Simulation summary

CdGe2P4Zn (No. 82) by LDA → maximum zone-centre phonon frequency ω_max of the modelled cell 391.9 cm^-1, CdGeP2–ZnGeP2 mixing energy (I-42d endmembers as reference) 10.90 meV atom⁻¹